At the transition-state theory on r2SCAN+rVV10 with PBEsol's prefactor level, a single Cu adatom at a close-packed step, with Ta in every second site of its edge, of Cu(100) (remark: this method missed its lab check on barriers; the slab's magnetism may be an artefact; the added element's arrangement is assumed) shows a single-path rate of terrace migration by hopping at 25 °C of 15 s⁻¹, a single-path rate of terrace migration by hopping at 100 °C of 2800 s⁻¹, a single-path rate of terrace migration by hopping at 250 °C of 1.2e+06 s⁻¹ and a single-path rate of terrace migration by hopping at 400 °C of 3.3e+07 s⁻¹.